When Al(N(CH3)2)(CH3) adsorbed on W(110) is calculated with RPBE//rev-vdW-DF2 (remark: the same calculation in rev-vdW-DF2 missed its lab check), the formation energy (against Al(s), CH4(g), NH3(g) and H2(g)) is 1.46 eV.

We ran rev-vdW-DF2 on CH₃NC(CH₃)N on the Al-terminated (100) surface of RuAl (remark: this method missed its lab check; the program warned about an electronic state) and found that its formation energy (against CH4(g), NH3(g) and H2(g)) is 1.82 eV.

We ran HSE06 on O interstitial in amorphous InGaZnO₄ (εF at the CBM, chemical potential from ½O₂, site with a peroxo group for q = 0, binding Ga (1.91 Å) and In (2.13 Å) through one O, and two In (2.19, 2.33 Å) through the other) (remark: a learned potential made the glass; not checked against measurements, and a related check on crystals missed; one site in one model) and found that its formation energy (charge 0) is 0.93 eV.

We ran RPBE//rev-vdW-DF2 on CH₃NHC adsorbed at the Ni-terminated (100) face of δ-Ni₂Si, with axes b < a < c (remark: the same calculation in rev-vdW-DF2 missed its lab check) and found that its formation energy (against CH4(g), NH3(g) and H2(g)) is 3.49 eV.